DFT results

AlH(CH3)I on the Al-terminated (001) surface of θ-phase CuAl2 was studied in rev-vdW-DF2, where its ΔZPE of adsorption equals 0.04 eV, its ΔΦ (after minus before adsorption) at one adsorbate per 1.46 nm² equals 0.07 eV and its highest harmonic vibrational frequency of the adsorbate equals 3018 cm⁻¹.